DFT results

r²SCAN with half a core hole predicts that an O atom (of a hydroxyl; neighbours Zn at 2.00 Å (which has 5 O), Zn at 2.05 Å (4 O), In at 2.21 Å (5 O); H at 1.001 Å; 1.0 Å from the defect) at interstitial H (charge +1; as a hydroxyl; nearest metals Zn at 2.4 Å, Zn at 2.4 Å, In at 2.5 Å, Ga at 2.6 Å and Ga at 2.9 Å) in amorphous InGaZnO4 (cooled at 3 K/ps) (remark: such values missed their lab check; a learned potential made the glass; includes a lasting rearrangement of the glass) has a change in oxygen K-edge X-ray absorption onset energy from that of the same atom without the defect of 1.99 eV and an O K-edge XAS spectral centroid relative to that of the same atom in the absence of the defect of 1.59 eV. LAK with a full core hole on r²SCAN geometries gives an O atom (neighbours Ga at 1.83 Å (which has 4 O), Ga at 1.97 Å (5 O), In at 2.16 Å (5 O); 3.82 Å from the defect) at an O vacancy (charge 0; the missing O was bonded to 1 Ga and 2 Zn; nearest metals Zn at 1.5 Å, Ga at 1.7 Å, Zn at 1.9 Å, Ga at 3.2 Å and In at 3.6 Å) in amorphous 1:4:1 indium-gallium-zinc oxide (remark: such values missed their lab check; a learned potential made the glass; includes a lasting rearrangement of the glass) a change in oxygen K-edge X-ray absorption onset energy from that of the same atom without the defect of -0.60 eV and an O K-edge XAS spectral centroid relative to that of the same atom in the absence of the defect of -0.18 eV. r²SCAN with half a core hole gives an O atom (neighbours Ga at 1.86 Å (which has 5 O), Ga at 1.89 Å (3 O), In at 2.11 Å (5 O); 2.44 Å from the defect) at an O vacancy (charge 0; the missing O was bonded to 3 Ga; nearest metals Ga at 1.4 Å, Ga at 1.6 Å, Ga at 2.8 Å, Ga at 3.2 Å and Ga at 3.4 Å) in a-In-Ga-O (cation ratio In:Ga = 1:5) (remark: such values missed their lab check; a learned potential made the glass) a change in oxygen K-edge X-ray absorption onset energy from that of the same atom without the defect of 0.06 eV and an O K-edge XAS spectral centroid relative to that of the same atom in the absence of the defect of -0.33 eV.